compound, space group, theory, nearest-neighbour Fe–Si distance [angstrom], nearest-neighbour Gd–Si distance [angstrom]
GdFe2Si2, "I4/mmm, #139", r2SCAN meta-GGA, 2.40, 3.00